a single Mo adatom on Cu(100) with In in a quarter of its top layer by transition-state theory on RPBE with r2SCAN+rVV10's prefactor (remark: not checked against measurements; the adatom is metastable, as it's lower once it enters or rearranges the surface; the adatom is partly embedded, or the surface buckles under it; functionals disagree on its spin; the added element's arrangement is assumed; the prefactor is assumed, and may be tenfold off; only a scale, as the barrier is under 3 kT) -> per-path rate constant for adatom exchange with a surface atom at 400 °C 1.2e+11 s⁻¹
a single Cu adatom on Mo(110) with Ge in a quarter of its top layer by transition-state theory on r2SCAN+rVV10 (remark: not checked against measurements; the added element's arrangement is assumed; the prefactor is assumed, and may be tenfold off) -> per-path rate constant for adatom exchange with a surface atom at 25 °C 1.0 s⁻¹, per-path rate constant for adatom exchange with a surface atom at 100 °C 290 s⁻¹, per-path rate constant for adatom exchange with a surface atom at 250 °C 180000 s⁻¹, per-path rate constant for adatom exchange with a surface atom at 400 °C 6.4e+06 s⁻¹